{"formula": "CaPbNb2O6", "sg": "Amm2", "case": "-3% uniaxial strain along [100]", "xc": "SevenNet-l3i5 (machine-learned potential)", "energy difference ΔE with respect to the unstrained lattice [meV/atom]": 9.955, "tension-positive uniaxial stress [GPa]": -7.810}